DFT results

With DFT-r2SCAN, we obtain for FePt2Ni (P4/mmm) ((001) plane strained biaxially by -0.5%) a lowest optical phonon at the zone centre (negative if imaginary) of 101.5 cm⁻¹.

Calculations on KLaTi2O6 (Imm2) with DFT-PBEsol yield a lowest optical phonon at the zone centre (negative if imaginary) of -81.45 cm⁻¹, a mean electronic relative permittivity of 6.647 and a long-wavelength refractive index (mean over directions) of 2.578.